Simulation summary

Formula  Symmetry  System  Theory  Remark  Surface energy [J/m^2]  experimental value
CaSO4·2H2O  C2/c  (041)-oriented surface  r2SCAN+rVV10  -  0.41  CaSO4(H2O)2 (selenite, C2/c): surface energy 0.358 J/m² (in air, lamellar cleavage plane)
AgPF6  Fm-3m  (320)-oriented surface  r2SCAN+rVV10  perhaps lowered by a distortion  0.20  -
NaMgH3  Pnma  (010) surface  r²SCAN  -  0.51  -
Ga4GeS4  Pa-3  (111)-oriented surface  r²SCAN  may be polar  0.77  -
TeCl  C2/m  (100)-oriented surface  r2SCAN+rVV10  -  0.18  -
Fe2CoGa  F-43m  (210)-oriented surface  r²SCAN  -  2.10  -
Ti5Co  Cmcm  (113)-oriented surface, without spin polarization  r²SCAN  -  2.09  -
MnFe5  P4/mmm  (201)-oriented surface  r²SCAN  -  2.33  -
Al2AsP  I-42d  (102) surface  r2SCAN+rVV10  -  1.07  -
tetragonal CaTiO3  I4/mcm  (211)-oriented surface  r²SCAN  -  1.24  -
Fe6Co  R-3m  (11-26)-oriented surface  r²SCAN  -  2.70  -
CuFeO3  R-3  (0001)-oriented surface  r²SCAN  -  0.77  -
CuSbAs2  I-42d  (211) surface  r2SCAN+rVV10  -  0.66  -
Ca2TeO5  C2/c  (10-2)-oriented surface  r²SCAN  -  1.08  -
chalcopyrite NaPN2  I-42d  (101)-oriented surface  r²SCAN  -  1.82  -
CdI2-type MgI2  -  (01-13)-oriented surface  r2SCAN+rVV10  -  0.20  -
Lu4CoGe8  Pmm2  (101)-oriented surface, without spin polarization  r²SCAN  -  1.17  -
Cd5TeSe4  I-4  (312) surface  r²SCAN  -  0.34  -
V3B4  Immm  (001)-oriented surface  r²SCAN  -  3.80  -
TiNb4S8  P63/mmc  (0001)-oriented surface  r2SCAN+rVV10  -  0.99  -
Hf6FeGa2  P-62m  (11-20)-oriented surface  r²SCAN  -  1.85  -
Rb2Au5In3  C2/m  (213)-oriented surface  r²SCAN  perhaps lowered by a distortion  0.45  -
Ca2AuN  Cmcm  (010)-oriented surface  r²SCAN  -  0.64  -
RbYMnWO6  P21  (001)-oriented surface  r2SCAN+U  -  0.43  -